| Crystal | Case | Method | Remark | Result |
|---|---|---|---|---|
| the reaction ZnF2* → ZnF* + F* on W(110) | - | RPBE//rev-vdW-DF2 | this method puts whole depositions too far uphill; an adsorbate has partly split | reaction energy relative to isolated adsorbed species, without coadsorbate interactions -0.20 eV |
| Ta(CH3)2(a) → Ta(CH3)(a) + CH3(a) at the Al-terminated Al3Ta(110) surface | - | RPBE//rev-vdW-DF2 | this method puts whole depositions too far uphill | reaction energy relative to isolated adsorbed species, without coadsorbate interactions 0.47 eV |
| the reaction CHCHC(O)CHCC* + O* → CCHC(O)CHCC* + OH* on Rh(211) | - | r²SCAN+rVV10//rev-vdW-DF2 | not checked against measurements; the slab's lower magnetic state isn't used | reaction energy relative to isolated adsorbed species, without coadsorbate interactions -0.33 eV |
| model SiOCH: methylated a-SiO2, 2.8 Si-CH3 nm⁻², 1.4 OH nm⁻² | reaction [C4H9O3P]H* + Hf(NMe2)4 → [C4H9O3P]Hf(NMe2)3* + HNMe2 (Hf(NMe2)4 = tetrakis(dimethylamido)hafnium) at a full inhibitor layer of butylphosphonic acid (bound by BuPO3H2 + OH* → PC4H10O3* + H2O; 0.7 per nm²), A = 1.45 nm² per cell | r²SCAN+rVV10 | not checked against measurements; one patch of a glass that a learned potential made; the slab may have a lower form | ΔE_rxn (separated reactants → adsorbed products) -2.59 eV; ΔEr for non-interacting reactants going to non-interacting products -1.74 eV |
| elementary step AlH2(acac)* → AlH2* + acac* over the Ru(0001) slab | acac: acetylacetonate | optB88-vdW//rev-vdW-DF2 | this method puts whole depositions too far uphill | reaction energy relative to isolated adsorbed species, without coadsorbate interactions 1.17 eV |
| amorphous HfO2 surface with an OH density of 6.7 nm⁻² | reaction O-[C3H9Si]* + Hf(NMe2)4 → O-Hf(NMe2)3* + [C3H9Si]NMe2 (Hf(NMe2)4 = tetrakis(dimethylamido)hafnium) at a full inhibitor layer of (dimethylamino)trimethylsilane (bound by SiMe3(NMe2) + H* → SiC3H9* + C2H7N; 2.5 per nm²), less one molecule per cell,, A = 1.19 nm² per cell | rev-vdW-DF2//r²SCAN+rVV10 | not checked against measurements; one patch of a glass that a learned potential made; other bonds change too | ΔE_rxn (separated reactants → adsorbed products) -1.48 eV; ΔEr for non-interacting reactants going to non-interacting products -0.54 eV |
| step in which adsorbed CH2CH and adsorbed O react to give adsorbed C2H2 and adsorbed OH on Mo(110) | - | rev-vdW-DF2 | not checked against measurements | reaction energy relative to isolated adsorbed species, without coadsorbate interactions -0.01 eV |
| bare Ir(111) | reaction Et* + H* → C2H6 (ligand's removal by adsorbed hydrogen; following C2H6 → Et* + H*), 1.02 nm² cell | r²SCAN+rVV10 | not checked against measurements | reaction energy to the separated products 0.46 eV; ΔE_rxn (adsorbed products, before desorption) 0.12 eV; desorption energy of the gas-phase product 0.35 eV |
| cyclo[CH(SiCl3)CHCHCHCH](ads) → C5H5(ads) + SiCl3(ads) over Si-terminated CoSi2 (111) | - | optB88-vdW//rev-vdW-DF2 | not checked against measurements | reaction energy relative to isolated adsorbed species, without coadsorbate interactions -0.54 eV |
| amorphous Si3N4 with surface densities of 4.3 NH2 and 4.3 NH per nm² | reaction [C5H7O2]* + Ru(dmbd)(CO)3 → [C5H7O2]Ru(dmbd)(CO)2* + CO (Ru(dmbd)(CO)3 = tricarbonyl(2,3-dimethylbutadiene)ruthenium) at a full inhibitor layer of acetylacetone (enol) (bound by Hacac + NH2* → C5H7O2* + NH3; 3.4 per nm²), less one molecule per cell,, A = 1.16 nm² per cell | r²SCAN+rVV10 | not checked against measurements; its edge-sharing tetrahedra may be unusually reactive; one patch of a glass that a learned potential made; the slab has a lower form | ΔE_rxn (separated reactants → adsorbed products) 0.56 eV; ΔEr for non-interacting reactants going to non-interacting products 0.73 eV |
| elementary step HN(CH3)2* → N(CH3)2* + H* on the Al-terminated (110) surface of γ-TiAl | - | rev-vdW-DF2 | not checked against measurements | reaction energy relative to isolated adsorbed species, without coadsorbate interactions -0.39 eV |
| the reaction HCN* → CN* + H* on Al/Co-terminated CoAl(110) | - | optB88-vdW//rev-vdW-DF2 | not checked against measurements | reaction energy relative to isolated adsorbed species, without coadsorbate interactions -0.02 eV |
| the reaction Ti(cyclo[CCHCHCHCH])(CH3)2(Cp)* → Ti(CH3)2(Cp)* + cyclo[CCHCHCHCH]* on N/Ti-terminated TiN(100) | - | rev-vdW-DF2 | this method puts whole depositions too far uphill | reaction energy relative to isolated adsorbed species, without coadsorbate interactions 0.12 eV |
| the reaction Hf(HN(CH3)2)(N(CH3)2)(NH)* → Hf(N(CH3)2)(NH)* + HN(CH3)2* on Hf/N-terminated HfN(100) | - | r²SCAN+rVV10//rev-vdW-DF2 | this method puts whole depositions too far uphill; the program warned about an electronic state | reaction energy relative to isolated adsorbed species, without coadsorbate interactions -0.09 eV |
| Ta(HBr)NBr3* → TaNBr3* + HBr* on TaN(10-11) (ε phase, N-term.) | - | rev-vdW-DF2 | this method puts whole depositions too far uphill | reaction energy relative to isolated adsorbed species, without coadsorbate interactions -1.01 eV |
| hydroxylated monoclinic ZrO2(-111) facet bearing 4.5 bridging OH groups per square nanometer | reaction C4H10O3P* + H2O → BuPO3H2 + OH* at a full inhibitor layer of butylphosphonic acid (bound by BuPO3H2 + OH* → PC4H10O3* + H2O; 4.5 per nm²), A = 1.33 nm² per cell | ωB97M-V//r²SCAN+rVV10 | r2SCAN+rVV10 missed its lab check on layers' densities and losses; other bonds change too; the reference surface relaxed to a lower form | ΔEr for non-interacting reactants going to non-interacting products 2.06 eV; E_des of the gaseous product 1.62 eV |